Crystal; System; Theory; Remark; Distance from Hf to its nearest atom [Å]
interstitial metal atom, Hf, in a-SiN:H with hydrogen concentration of 20 at.%; charge +1 e, most stable site in each amorphous cell, cell-averaged; DFT-r2SCAN; "this method missed its lab check; the glass is a bond-switching model; charge or spin leaves the guest in some cells"; 1.91